First-principles data

According to r2SCAN-D4//ωB97X-D3(BJ), the gas-phase dissociative ionization e⁻ + ZrCpMe3 → ZrCpMe2⁺ + CH3 + 2 e⁻ (remark: not checked against measurements) has a thermochemical threshold energy at 0 K of 8.76 eV.
At the r2SCAN with HSE06 band edges level, a Mg interstitial defect (Mgᵢ) in HfZrO₄ (hafnium zirconate) (space group Cmmm) (Δμi = 0 for all elements, relative to the elemental phases) (remark: a lower state may be missing; not checked against measurements) shows a formation energy with Fermi level in mid gap of -1.97 eV and a most stable charge with Fermi level in mid gap of 2 e.
According to CCSD(T)//PBE0-D3(BJ), the gas-phase reaction WOF4 + NH3 → WOF3(NH2) + HF (remark: not checked against measurements) has a reaction enthalpy at 298 K of 51.8 kJ/mol.
At the ωB97M-V//ωB97X-D3(BJ) level, gaseous CoOBr (name: bromooxocobalt) shows a Co 3d share of the extra electron's orbital in the relaxed anion of 57 %, a Co 4s share of the extra electron's orbital in the relaxed anion of 32 %, a O 2p share of the extra electron's orbital in the relaxed anion of 10 % and a root-mean-square radius of the extra electron's orbital in the relaxed anion of 1.3 Å.
According to LDA on r2SCAN+rVV10 geometries, a cubic MgO (110) slab model (rock salt, Fm-3m, 10 cation layers, no substrate) ((2×2) surface cell of 50 Å², 7 H₂O adsorbed per side) (remark: the same calculation in r2SCAN+rVV10 missed its lab check) has a surface energy (mean of both faces, relative to the crystal and free H2O at 0 K) of -1.8 J/m² and an energy change from the bare film (per H2O taken up, negative if favorable) of -1.926 eV.
According to PBE0-D3(BJ), the gas-phase reaction La(NMe2)3 → LaH(NMe2)2 + MeN=CH2 has a magnitude of the transition state's imaginary frequency of 133 cm-1, a C-H distance in the transition state (breaking bond) of 2.553 Å, a La-N distance in the transition state (breaking bond) of 2.621 Å and a La-H distance in the transition state (forming bond) of 2.210 Å.
According to transition-state theory on optB88-vdW//r2SCAN+rVV10, the reaction [C6H13S]* + HfCp(NMe2)3 → NMe2* + [C6H13S]Hf(C5H5)(NMe2)2 (HfCp(NMe2)3 = (cyclopentadienyl)tris(dimethylamido)hafnium) at a full inhibitor layer of hexanethiol (bound by HexSH → C6H13S* + ½ H2; 5.7 per nm²) on bare Ru(0001) (1.57 nm² cell, gas at 10 Pa) (remark: not checked against measurements; from a constrained structure, not a true saddle; with estimated vibrations) has a log10 of the rate constant of the reaction from the adsorbed state in s⁻¹ (250 °C) of -84.8.
According to r2SCAN-D4//ωB97X-D3(BJ), the electron-impact fragmentation of TiCl₄(NH₃) gas into the cation TiCl₃(NH₃)⁺ and the atomic anion Cl⁻ (remark: not checked against measurements) has a thermochemical threshold energy at 0 K of 7.07 eV.
At the ωB97M-V//r2SCAN+rVV10 level, octafluorocyclobutane adsorbed on hydroxylated monoclinic HfO2(-111), with 2.3 terminal OH and 2.3 bridging OH per nm² (adsorbed without dissociation, 0.76/nm²) (remark: not checked against measurements) shows an adsorption energy (negative if bound) of -0.65 eV.
At the transition-state theory on optB88-vdW//r2SCAN+rVV10 level, the reaction RuO4 → RuO3* + O* at a full inhibitor layer of acetylacetone (enol) (bound by Hacac → C5H7O2* + ½ H2; 3.4 per nm²) on TiN(100) (clean surface) (cell footprint 1.78 nm², gas pressure set to 10 Pa) (remark: not checked against measurements; each molecule is taken to wait as the bound ion; from a constrained structure, not a true saddle; the rate leaves out the wait in a deeper state, so may be far too fast; the top may be a constrained point on the way into the layer; with estimated vibrations) shows a log10 of the reverse rate constant in s⁻¹ (250 °C) of -8.4 and a log10 of the reaction probability per collision (250 °C) of -0.2.
At the DFT-r2SCAN level, an O atom (neighbours Ga at 1.83 Å (which has 4 O), Zn at 1.88 Å (4 O), Zn at 1.92 Å (3 O); 2.6 Å from the defect) at interstitial H (charge 0; as H on metal; nearest metals Zn at 1.7 Å, Zn at 1.8 Å, Ga at 3.1 Å, Zn at 3.4 Å and Ga at 3.6 Å) in low-density a-InGaZnO₄ (ρ = 5.53 g/cm³) (remark: a learned potential made the glass; the structure isn't a minimum in HSE06; this form is never the stable one in HSE06) shows an isotropic ¹⁷O hyperfine coupling of -24.4 MHz, a principal ¹⁷O hyperfine value (smallest in size) of -9.3 MHz, a principal ¹⁷O hyperfine value (middle in size) of -9.4 MHz and a principal ¹⁷O hyperfine value (largest in size) of -54.4 MHz.
According to r2SCAN+rVV10, tetragonal (P42/nmc) ZrO2 with La on 12.5% of the cation sites, Ge on 6.25% of the cation sites and compensating vacancies on 3.12% of the O sites (stress-free, one quasi-random Zr26La4Ge2O62 cell) (remark: the tetragonal cell is distorted, and is tetragonal only on average) has a mean Bader charge of La of 2.15 e, a mean Bader charge of Zr of 2.69 e, a mean Bader charge of Ge of 2.49 e and a mean Bader charge of O of -1.35 e.
At the r2SCAN-D4//ωB97X-D3(BJ) level, the reactant-side complex on the gas-phase pathway from Al(CH₃)₃ + cyclo[OSiH₂OSiH₂] to Al(OSiH₂OSiH₂CH₃)(CH₃)₂ (singlet; second reactant: a molecular model of a siloxane ring of two Si; surface modeled: silica) (remark: not checked against measurements) shows an enthalpy at 298 K relative to the separated reactants of -79.2 kJ/mol.
According to r2SCAN+rVV10, polar orthorhombic (Pca21) ZrO₂ with In on 3.12% of the cation sites and Ta on 3.12% of the cation sites (stress-free cell, one SQS of composition Zr₃₀InTaO₆₄, uniform +P to -P reversal, polar ↔ spacer layers) (remark: not checked against measurements) has an energy of the reversed state relative to the start, with the dopants left in place of -0.4 meV per formula unit and a spontaneous polarization (half the charge switched along c) of 53.5 μC/cm².
At the rev-vdW-DF2//r2SCAN+rVV10 level, the reaction O-H* + MoO2Cl2 → O-MoO2Cl* + HCl at a full inhibitor layer of (diethylamino)trimethylsilane (bound by SiMe3(NEt2) + H* → SiC3H9* + C4H11N; 2.8 per nm²), less one molecule per cell, on amorphous SiO₂ with 4.1 OH per 100 Å² of surface (slab cell with a surface area of 1.45 nm²) (remark: not checked against measurements; one patch of a glass that a learned potential made; the slab has a lower form) shows a transition-state energy (relative to the separated reactants) of 0.34 eV, an activation barrier (from the adsorbed state) of 0.75 eV, a reaction energy (from the separated reactants to the adsorbed products) of -0.18 eV and a reaction energy (from the separated reactants to the separated products) of 0.19 eV.
According to scalar-relativistic LDA, the Rb–Tl pair (neutral atoms, isolated) (zero of energy at infinitely separated atoms, lowest electronic state obtained) (remark: not checked against measurements) has an interaction energy (0.35 Å apart) of 10175.1 eV, an interaction energy (0.4 Å apart) of 7023.6 eV, an interaction energy (0.45 Å apart) of 4940.5 eV, an interaction energy (0.5 Å apart) of 3517.8 eV, an interaction energy (0.6 Å apart) of 1911.3 eV and an interaction energy (0.7 Å apart) of 1121.3 eV.
At the a collision-limit estimate on ωB97M(2)//PBE0-D3(BJ) level, the gas-phase reaction Si(vinyl)(NMe2)3 → Si(NMe2)3 + vinyl (remark: not checked against measurements) shows a log10 of an upper bound on the high-pressure rate constant in s⁻¹ (200 °C) of -27.3, a log10 of an upper bound on the high-pressure rate constant in s⁻¹ (300 °C) of -19.1 and a log10 of an upper bound on the high-pressure rate constant in s⁻¹ (400 °C) of -13.3.
At the rev-vdW-DF2 level, O_Co in CoAl(110) (Al/Co-terminated, site depth 0.2 Å) (structural relaxation displaces oxygen from the site) (remark: metastable, as the impurity lies lower away from the site) shows a height of O above the clean surface's top atoms of 0.54 Å, a displacement of O from the lattice site of 1.52 Å, a distance from O to the nearest Al of 1.89 Å, a distance from O to the nearest Co of 1.93 Å, a Bader charge of O of -1.48 e and a largest displacement of a host atom of 0.27 Å.
According to DD-PBE0, H_i in a-In-Ga-O (In:Ga = 1:2) (independent structural model 7 with 180 atoms) (remark: a learned potential made the glass; not checked against measurements) has a transition level below conduction band (+1/-1, between each charge's most stable site, counting only the hydride at -1) of -0.28 eV and a transition level below conduction band (+1/-1, between each charge's most stable site) of -0.10 eV.
According to HISS, oxygen at an interstitial site near the junction of orthorhombic-phase HfO₂(100) and amorphous SiO₂ (1.3 Å into the amorphous SiO2 from interface 1, bonded to 1 O + 1 Si at charge 0, bonded to 1 Hf + 1 Si at charge -2) (remark: one site in one model; the same calculation in HSE06 missed its lab check) has a transition level above valence band of orthorhombic HfO2 (0/-2) of 2.81 eV.
According to HSE06 (partly with r2SCAN force constants) + T-matrix and Boltzmann transport, O-site C (CO) in wurtzite zinc monoxide (charge q = 0, 2S = 2, n_def = 1×10²⁰ cm⁻³, direction-averaged) (remark: the same calculation in r2SCAN missed its lab check; leaves out scattering by the defect's spin or reorientation; the change in the bonds probably reaches beyond the atoms calculated; from a small supercell, whose images affect the defect strongly) has a reduction of the lattice thermal conductivity at 300 K of 39 % and an added thermal resistivity at 300 K of 12 m K/kW.
According to PBE0-D3(BJ)//ωB97X-D3(BJ), the MoS + F channel of gas-phase MoSF dissociation (remark: not checked against measurements) has a bond dissociation energy at 0 K of 5.48 eV.
According to DD-PBE0, the N_O defect in a-In-Zn-O (In/Zn = 1/3) (O site originally coordinated by four Zn atoms at 1.96, 1.96, 2.00 and 2.05 Å) (remark: a learned potential made the glass; not checked against measurements, and a related check on crystals missed; a single hole may be bound too weakly; one site in one model) has a transition level below conduction band (+1/0) of 1.41 eV, a transition level below conduction band (0/-1) of 1.13 eV, a transition level above valence band (+1/0) of 1.43 eV and a transition level above valence band (0/-1) of 1.71 eV.
According to scalar-relativistic r2SCAN, an isolated pair of neutral H and Sb atoms (lowest electronic state found, classical scattering by the repulsive part of the potential, H striking Sb at rest, by laboratory energy) (remark: not checked against measurements) has a nuclear stopping cross section (at 101 eV) of 1.94 eV Å², a nuclear stopping cross section (at 302 eV) of 2.71 eV Å², a nuclear stopping cross section (at 1008 eV) of 3.34 eV Å² and a nuclear stopping cross section (at 3025 eV) of 3.22 eV Å².